When Ca2RhZn6 (space group R-3m) is calculated with r²SCAN, the magnetization M is 0.00 Bohr magnetons per atom.
When As₄Cd₇P₁₂PtSi₈ (space group P1) is calculated with r²SCANh, the magnetization M is 0.00 Bohr magnetons per atom.
We ran r²SCAN+rVV10 on CuHg2GaTe4 (space group I-42m) and found that its magnetization M is 0.00 Bohr magnetons per atom.
We ran r²SCAN on GaLa₂Rh₃ (space group R3̄m) and found that its magnetization M is 0.00 Bohr magnetons per atom.